| formula | symmetry | case | theory | remark | result |
|---|---|---|---|---|---|
| C3Si2W | - | thin (010)-oriented layer, approximately 14 Å thick, indexed in the unit cell of the ordered structure | DFT-PBEsol | - | a-axis length 3.040 Å; lattice constant b 4.611 Å; average nearest-neighbor distance 1.865 Å; thickness excluding van der Waals radii 12.89 Å |
| Ge3MoNi2 | Pmc21 | bismuth substituting for germanium (next to 4 Mo and 2 Ni), 1/12 substitution | DFT-PBEsol | - | N(E) within ~0.4 eV of E_F 0.355 states/eV per atom |
| Ga6RhY2 | P-3 | neutral antisite rhodium on the yttrium sublattice, 27-atom supercell, referenced to the pure elements | hybrid DFT (HSE06) | doubtful: it includes the strain energy of another functional's geometry | E_form 1.50 eV |
| RhPdAgIn | F-43m | - | DFT-PBEsol | without LO-TO splitting | top zone-centre optical mode 193 cm-1 |